First-principles data

At the rev-vdW-DF2 level, the surface reaction MoOCl4(ads) + B(ads) → MoOCl3(ads) + BCl(ads) on Mo(110) (remark: this method missed its lab check; the barrier may be far too high, as the path may not begin at the reactant's lowest pose) shows an activation barrier with respect to the separately adsorbed reactants of 0.74 eV.

At the r²SCAN+rVV10//rev-vdW-DF2 level, the reaction Ru(cymene)(tmm)* + O* → Ru(cymene)* + CH2C(CH2)CH2O* on Ru(0001) (cymene: p-cymene, tmm: trimethylenemethane) (remark: the same calculation in rev-vdW-DF2 missed its lab check; the path may rise further; only an estimate, as no saddle converged) shows an activation barrier with respect to the separately adsorbed reactants of 1.28 eV.

According to RPBE//rev-vdW-DF2, the surface reaction RhCl(CO)2(ads) + B(ads) → Rh(CO)2(ads) + BCl(ads) on Rh(211) (remark: a lower path, on which other bonds change too, may exist; the barrier may be too low, as DFT didn't follow the whole path) has an activation barrier with respect to the separately adsorbed reactants of 0.93 eV.